Computed values

With DD-r2SCANH, we obtain for LiCaN (Pnma) a difference between the lowest direct and fundamental band gaps (E$_{dir}$ − E$_{g}$) in DD-r2SCANH of 0.00 eV.

With DFT-PBEsol, we obtain for Pd$_{5}$InGe (P4/mmm) a resistivity of a square wire of width 8 nm at 300 K of 20.0 μΩ-cm.

With LDA against the same structure, we obtain for CaCu$_{4}$P$_{2}$ (R$\bar{3}$m) (compare: structure) a LDA energy above the lower-energy polymorph in the trial report of 50 meV per atom.

Calculations on cadmium orthosilicate (I4/mmm) with DFT-HSE06 yield a calculated E$_{g}$ (direct) of 3.72 eV, a density ρ of 7.22 g/cc and a signed distance to the hull of all other phases (positive above) of 284 meV per atom.